{"formula": "OH-terminated monoclinic HfO2(-111) (2.3 terminal and 2.3 bridging OH nm⁻²)", "case": "reaction Ru(tmm)(CO)3 → Ru(tmm)(CO)2* + CO (Ru(tmm)(CO)3 = tricarbonyl(trimethylenemethane)ruthenium) at a full inhibitor layer of (dimethylamino)trimethylsilane (bound by SiMe3(NMe2) + H* → SiC3H9* + C2H7N; 3.1 per nm²), less one molecule per cell,, cell footprint 1.31 nm², gas pressure set to 10 Pa", "xc": "transition-state theory on optB88-vdW//r2SCAN+rVV10", "remark": "not checked against measurements; the reference layer relaxed to a lower form; with estimated vibrations", "lg(r_net / s⁻¹) per site, competing pathways excluded, T = 150 °C": -21.9, "lg(r_net / s⁻¹) per site, competing pathways excluded, T = 250 °C": -17.9, "lg(r_net / s⁻¹) per site, competing pathways excluded, T = 350 °C": -15.1}
{"formula": "bare Cu(111)", "case": "reaction C4H9S* → C4H8S + H* at a full inhibitor layer of diethyl sulfide (bound by Et2S → C4H9S* + ½ H2; 2.7 per nm²), 1.48 nm² cell", "xc": "transition-state theory on rev-vdW-DF2//r2SCAN+rVV10", "remark": "r2SCAN+rVV10 missed its lab check on layers' densities and losses; faster ways of decomposing weren't searched", "lg(r_net / s⁻¹) per site, competing pathways excluded, T = 150 °C": 0.9, "lg(r_net / s⁻¹) per site, competing pathways excluded, T = 250 °C": 3.3, "lg(r_net / s⁻¹) per site, competing pathways excluded, T = 350 °C": 4.9, "lg(r_net / s⁻¹) per site, competing pathways excluded, T = 450 °C": 6.1}
{"formula": "pristine TiN(100)", "case": "reaction [C6H5N]H* + AlHMe2 → [C6H5N]AlHMe* + CH4 (AlHMe2 = hydridodimethylaluminium) at a full inhibitor layer of aniline (bound by aniline → C6H6N* + ½ H2; 4.5 per nm²), cell footprint 1.78 nm², gas pressure set to 10 Pa", "xc": "transition-state theory on r2SCAN+rVV10", "remark": "not checked against measurements; from a constrained structure, not a true saddle; the top may be a constrained point on the way into the layer; with estimated vibrations", "lg(r_net / s⁻¹) per site, competing pathways excluded, T = 150 °C": -7.4, "lg(r_net / s⁻¹) per site, competing pathways excluded, T = 250 °C": -6.4, "lg(r_net / s⁻¹) per site, competing pathways excluded, T = 350 °C": -5.7}
{"formula": "bare Ru(0001) surface", "case": "reaction Ru(acac)3 → C15H20O6Ru* + H* (by C-H scission; Ru(acac)3 = tris(acetylacetonato)ruthenium) at a full inhibitor layer of bis(dimethylamino)dimethylsilane (bound by SiMe2(NMe2)2 → SiC6H17N2* + ½ H2; 1.9 per nm²), less one molecule per cell,, cell footprint 1.57 nm², gas pressure set to 10 Pa", "xc": "transition-state theory on r2SCAN+rVV10", "remark": "not checked against measurements; from a constrained structure, not a true saddle; the top may be a constrained point on the way into the layer; with estimated vibrations", "lg(r_net / s⁻¹) per site, competing pathways excluded, T = 150 °C": 1.1, "lg(r_net / s⁻¹) per site, competing pathways excluded, T = 250 °C": 0.2, "lg(r_net / s⁻¹) per site, competing pathways excluded, T = 350 °C": -0.4}
{"formula": "amorphous SiO2 with 4.1 OH per nm²", "case": "reaction [C8H18O3P]* + Mo(CO)6 → [C8H18O3P]Mo(CO)5* + CO at a full inhibitor layer of octylphosphonic acid (bound by OctPO3H2 + OH* → PC8H18O3* + H2O; 4.1 per nm²), 1.45 nm² cell, gas at 10 Pa", "xc": "transition-state theory on ωB97M-V//r2SCAN+rVV10", "remark": "not checked against measurements; a higher saddle may lie on the way; one patch of a glass that a learned potential made; the slab has a lower form; with estimated vibrations", "lg(r_net / s⁻¹) per site, competing pathways excluded, T = 150 °C": -30.9, "lg(r_net / s⁻¹) per site, competing pathways excluded, T = 250 °C": -25.1, "lg(r_net / s⁻¹) per site, competing pathways excluded, T = 350 °C": -21.1}
{"formula": "bare W(110)", "case": "reaction [C4H9S]* + W(CO)6 → [C4H9S]W(CO)5* + CO at a full inhibitor layer of butanethiol (bound by BuSH → C4H9S* + ½ H2; 6.1 per nm²), 1.48 nm² cell, gas at 10 Pa", "xc": "transition-state theory on r2SCAN+rVV10", "remark": "not checked against measurements; a higher saddle may lie on the way; from a constrained structure, not a true saddle; other bonds change too; the true top may be higher; with estimated vibrations", "lg(r_net / s⁻¹) per site, competing pathways excluded, T = 150 °C": -33.3, "lg(r_net / s⁻¹) per site, competing pathways excluded, T = 250 °C": -27.7, "lg(r_net / s⁻¹) per site, competing pathways excluded, T = 350 °C": -23.8}